SnSiGe5C (Cm, monoclinic) / r2SCAN+SOC / mixing energy relative to SnSi6C and SnGe6C in the Cm structure: 14.70 meV/atom
SnSi3Ge3C (Cm, monoclinic) / BEEF-vdW / mixing energy relative to SnSi6C and SnGe6C in the Cm structure: 42.48 meV/atom